Simulation summary

Task: estimate the PBEsol+U result for CrF$_2$(010) surface (P2$_1$/c) (d$_{slab}$ = 11.6 Å).
Answer: largest spin moment on one atom 3.758 μB